First-principles data

orthorhombic InLa2Ni2(111) surface (Cmmm, #65), no spin / PBE / surface energy: 0.84 J/m²
orthorhombic Fe2Si7U3(010) surface (Cmmm, #65) / r2SCAN / surface energy: 1.68 J/m²
orthorhombic Ge4La3Mg4 (Immm, #71) / r2SCAN / formation energy: -0.67 eV per atom
rhombohedral CeN2Th(10-17) surface (R-3m, #166) / PBE / work function: 2.23 eV
tetragonal As4CsLaRu4(001) surface (P4/mmm, #123) / PBE / work function: 1.10 eV
double perovskite Ba2MgWO6 (Fm-3m) / HSE06 / calculated least direct gap: 4.39 eV
Cl–Si(O)–Si–H dimers / PBE / strain and crowding energy: 0.97 eV per dimer / ionisation energy: 5.40 eV
Li7Pd4H6 (I4/mmm), no spin / r2SCAN / volume: 10.1 Å³ per atom